Simulation summary

Q: What does HSEsol give for BaAuP [P63/mmc, #194]?
A: The atomic volume is 25 A^3/atom.

Q: What does HSE06, on the structure from r²SCAN+U give for CoCr2O4 spinel?
A: The optical permittivity ε_opt is 4.71.

Task: estimate the DFT-r2SCAN result for SiO2 [I4/mcm, #140].
Answer: net magnetization 0.0 μ_B/atom

Task: estimate the DFT-r2SCAN result for ordered Cs0.5Li0.5FeSe2 [Pma2, #28].
Answer: max. atomic moment 3.47 Bohr magnetons, spontaneous magnetization 0.00 T and ferromagnetic stabilization energy relative to the lowest competing magnetic order -427.7 meV per magnetic atom

Q: What does r²SCAN+U give for CoCrZrO5 [P21/c, #14]?
A: The ΔEf is -2.5 eV/atom.

Task: estimate the DFT-r2SCAN result for TbH3 [Pm-3n, #223].
Answer: ΔEf -0.7 eV/atom

Q: What does r²SCANh give for MnBr2 [P-3, #147]?
A: The ΔEf is -1.3 eV/atom.
Experimentally, MnBr2 (P-3m1) has a formation enthalpy of -92 kcal/mol (298 K, from Mn(s) and liquid Br2, evaluated from literature data).

Task: estimate the DFT-r2SCAN result for LuAuTe2 [R-3m].
Answer: shear modulus μ 8 GPa and tensile modulus 22 GPa

Q: What does r²SCAN+U give for CoGaNbO6 [Pna21, #33]?
A: The atomic volume is 10 A^3/atom.

Q: What does DFT-r2SCAN give for CdSc2S4 [Imma]?
A: The atomic volume is 21 A^3/atom.

Q: What does DFT-r2SCAN give for Zn3Ti2N4 [Pmc21]?
A: The atomic volume is 12 A^3/atom.

Q: What does HSEsol give for Fr2InCmCl6 [Fm-3m]?
A: The atomic volume is 37 A^3/atom.

Task: estimate the DFT-r2SCAN result for the (111) surface of GdTi4Fe5 [P4/m].
Answer: work function 3.4 eV

Q: What does DFT-r2SCAN give for LiSr2FeN2 [P42/mmc]?
A: The volumetric mass density is 4.07 g/cc, the formation energy ΔEcp relative to the most competing phases is 42 meV per atom, the cohesive energy (E_coh) is 3.83 eV/atom and the DOS at the Fermi level is 0.01 per eV per atom.

Q: What does DFT-r2SCAN give for ordered Ba1.5Sr0.5ZrReO6 [Pn-3m, #224]?
A: The atomic volume is 14 A^3/atom.

Q: What does DFT-r2SCAN give for BiNbO4 [P32, #145]?
A: The ΔEf is -2.2 eV/atom.

Q: What does DFT-r2SCAN give for NdYSc2O6 [Pm, #6]?
A: The volumetric mass density is 5.39 g/cc and the formation energy ΔEcp relative to the most competing phases is 84 meV per atom.

Q: What does r²SCAN+rVV10 give for MoGe3P5 [P21/m, #11]?
A: The volumetric mass density is 4.34 g/cc, the formation energy ΔEcp relative to the most competing phases is 118 meV per atom, the cohesive energy (E_coh) is 4.10 eV/atom and the DOS at the Fermi level is 0.07 per eV per atom.

Q: What does DFT-PBEsol give for PdCu2Sb2 [Pmn21, #31]?
A: The volumetric mass density is 8.55 g/cc and the DOS at the Fermi level is 0.39 per eV per atom.

Q: What does r²SCAN+rVV10 give for In2Sn2S5 [P21/m, #11]?
A: The atomic volume is 23 A^3/atom.

Task: estimate the DFT-r2SCAN result for Zr3Nb4N8 [Cm, #8].
Answer: atomic volume 12 A^3/atom

Task: estimate the r²SCAN+rVV10 result for CsAlSn4S10 [P-1].
Answer: shear modulus μ 19 GPa and tensile modulus 48 GPa

Task: estimate the r²SCAN+rVV10 result for RuSiO5 [P4/nmm].
Answer: max. atomic moment 0.75 Bohr magnetons, spontaneous magnetization 0.00 T, magnitude of the spin polarisation of the Fermi-level density of states 0.00 % and ferromagnetic stabilization energy relative to the lowest competing magnetic order -5 meV per magnetic atom

Q: What does DFT-r2SCAN give for Ni2Mo6N9 [P63/mcm, #193]?
A: The shear modulus μ is 159 GPa and the tensile modulus is 400 GPa.

Q: What does DFT-r2SCAN give for Ti5Cu8Ga3 [Pmmm, #47]?
A: The shear modulus μ is 60 GPa and the tensile modulus is 158 GPa.

Task: estimate the DFT-r2SCAN result for TiO2 [P42/nnm, #134].
Answer: ΔEf -3.0 eV/atom
Experimentally, TiO2 (phase not stated) has a formation enthalpy of -944 kJ/mol (298 K).

Task: estimate the DFT-r2SCAN result for Sr3BiMnFeTa2O12 [Cc, #9].
Answer: max. atomic moment 3.97 Bohr magnetons, spontaneous magnetization 0.00 T and ferromagnetic stabilization energy relative to the lowest competing magnetic order -154 meV per magnetic atom

Task: estimate the DFT-r2SCAN result for Sc2AlN3 [Pmn21, #31].
Answer: atomic volume 11 A^3/atom

Task: estimate the DFT-r2SCAN result for Ti4Ta3Mn [Im-3m, #229].
Answer: net magnetization 0.0 μ_B/atom

Task: estimate the a photovoltaic cell's simulation (drift-diffusion, with HSE06's gap and AMSET on r²SCAN's bands) result for Bi2Mg8Te5 [I-4m2].
Answer: power conversion efficiency under 520 nm laser illumination 21.9 %, FF (laser, λ = 520 nm) 79 %, Isc per watt of incident laser power at 520 nm 392 mA/W and PV cell open circuit voltage under laser light (λ = 520 nm) 0.71 V

Q: What does r²SCAN+rVV10 give for SnNbF6 [P-1, #2]?
A: The volumetric mass density is 4.34 g/cc, the formation energy ΔEcp relative to the most competing phases is 105 meV per atom and the cohesive energy (E_coh) is 4.84 eV/atom.

Q: What does DFT-r2SCAN give for ZnGaAsPo [P63mc]?
A: The incompressibility is 53 GPa.